Computed values

[r2SCAN+rVV10] clean Mo(110) surface, tricarbonyl(trimethylenemethane)ruthenium adsorbed on a full inhibitor layer of bis(dimethylamino)dimethylsilane (bound by SiMe2(NMe2)2 → SiC6H17N2* + ½ H2; 2.0 per nm²), less one molecule per cell,, surface cell area 1.54 nm² (remark: the adsorbed molecule has taken so much charge that it has all but reacted; the inhibitors move aside, over an unknown barrier): closest approach of the molecule's O to any surface Mo atom = 2.10 angstrom, closest approach of the molecule's C to any surface Mo atom = 2.09 angstrom, height of the precursor's Ru relative to the undisturbed layer's topmost non-H atom = -2.5 angstrom, Bader charge of the adsorbate = -3.38 e